Computed values

[r2SCAN+SOC] Ga₂InLa₄ (R-3m): theoretical E_gap = 0.00 eV
[DFT (PBEsol)] GaInAuCa (C2/m): closest atom–atom distance = 2.667 Å
[HSE06 hybrid DFT] CoRuHfSc (110) surface (P4mm), 8.9 Å thick: density of states within about 0.2 eV of the Fermi energy = 0.392 states/eV per atom, spin polarization near E_F = -17.67 %, largest local magnetic moment (spin contribution) = 1.612 μ_B
[vdW-DF-cx] Cs2Li3I5 (C2/m), Te substituting for I (3-fold site), 10% Te: total spin magnetic moment of the cell = 1 μ_B, largest local magnetic moment (spin contribution) = 0.785 μ_B
[r2SCAN+D3(BJ)] AlYN₂ (010) surface (Pna2₁), 10.5 Å thick (remark: doubtful: it includes the strain energy of another functional's geometry): E_surf = 1.77 J/m2
[r2SCAN+rVV10] Ni₂PdRhGe₂ (P4mm), neutral Va_Ge (next to 4 Ni, 1 Pd and 4 Rh), relative to the pure elements, supercell of 24 atoms: defect formation enthalpy ΔH_f = 3.77 eV
[rSCAN] Bi6MoO12 (R-3), S substituting for O (next to 2 Bi), 4.17% S: theoretical maximum gap around the Fermi energy = 2.359 eV, theoretical E_LUMO − E_HOMO = 2.359 eV
[HSE06 hybrid DFT] PtHf₃S₈, neutral Va_S (site 1 of 4) in a sheet, supercell of 36 atoms: valence band maximum below the vacuum level = 6.42 eV